| formula | space group | case | theory | result |
|---|---|---|---|---|
| cubic F6GaK2Li | Fm-3m | at 7.5 GPa | HSE06 | calculated lowest direct bandgap 9.483 eV |
| TiSnVS6 | P-31c | - | MS-PBEl | total magnetic moment per atom 0.11 μ_B/atom |